* Rb2CaZn2Se4 (C2/m), (010) surface, 8.2 Å film: DFT-HSE06 CBM depth below vacuum 2.63 eV
* AcFBrI, freestanding sheet: DFT-r2SCAN (remark: doubtful) CBM depth below vacuum 2.80 eV